| crystal | method | remark | sum of migration energy along [0001] and any defect formation energy [eV] | sum of migration energy along [4-510] and any defect formation energy [eV] |
|---|---|---|---|---|
| Mn diffusion along the Σ7 (21-30)[0001] symmetric tilt grain boundary in hcp Ru | RPBE | the same calculation in r2SCAN missed its lab check | 2.09 | 3.20 |